* HfZrO4 [P-1, no. 2], hafnium-site palladium (Pd_Hf), alloy with an ordered atomic arrangement: r²SCAN net atomic charge of Pd from Bader analysis, defect charge state 0 1.53 e, net atomic charge of Pd from Bader analysis, defect charge state -1 1.32 e, net atomic charge of Pd from Bader analysis, defect charge state -2 0.93 e, net atomic charge of Pd from Bader analysis, defect charge state -3 0.62 e, net atomic charge of Pd from Bader analysis, defect charge state -4 0.11 e